First-principles data

Cr5P3 (space group I4/mcm, #140) by DFT (r2SCAN) -> mean Bader charge (Cr) 0.76 e, mean Bader charge (P) -1.27 e
Rb2TlZn2F7 (space group I4/mmm, #139) by hybrid DFT (HSE06) -> theoretical least direct gap 5.84 eV, theoretical band gap with spin-orbit coupling 5.39 eV, theoretical least direct gap with spin-orbit coupling 5.60 eV
RbUSeS (space group R3m, #160) by r2SCAN+rVV10 -> formation energy -1.7 eV/atom
RbSm2Ag3Se5 (space group Cmcm, #63) by r2SCAN+rVV10 -> distance to the next valence band 0.06 eV